C17H18O3 in P-1
functional: r²SCAN+rVV10
calculated E_gap: 2.67 eV

Ac4Ti4O11 in Pm
functional: r²SCAN+U
calculated E_gap: 0.10 eV

CsPbNiF6 in P312
functional: HSE06 hybrid DFT
calculated E_gap: 1.19 eV

Hg2InSe in C2/m
functional: HSE06 hybrid DFT
calculated E_gap: 0.00 eV

NiUSe3 in Pnma
functional: HSE06 hybrid DFT
calculated E_gap: 0.67 eV

Fr2PoCl6 in Fm-3m
functional: r²SCAN+rVV10
calculated E_gap: 3.56 eV

Ba2LaInO5 in Cmc21
functional: r2SCAN meta-GGA
calculated E_gap: 2.93 eV

TmYCr2O8 in F222
functional: HSE06 hybrid DFT
remark: 4f levels left out
calculated E_gap: 1.94 eV

LiInBr4 in P-42c
functional: r²SCAN+rVV10
calculated E_gap: 3.35 eV

Ag3BS4 in Pmn21
functional: HSE06 hybrid DFT
calculated E_gap: 0.00 eV

BiFeOTe2 in P1
functional: HSE06 hybrid DFT
calculated E_gap: 0.00 eV

Li3Er2ScSe6 in C2/m
functional: HSE06 hybrid DFT
remark: 4f levels left out
calculated E_gap: 2.30 eV

C16H13Cl2FN2OS in P-1
functional: r²SCAN+rVV10
calculated E_gap: 2.53 eV

KNpTaO6 in Imma
functional: HSE06 hybrid DFT
calculated E_gap: 3.45 eV

PrBS3 in Pna21
functional: HSE06 hybrid DFT
remark: 4f levels left out
calculated E_gap: 3.36 eV

In2ZrCl5F in I4mm
functional: HSE06 hybrid DFT
calculated E_gap: 3.38 eV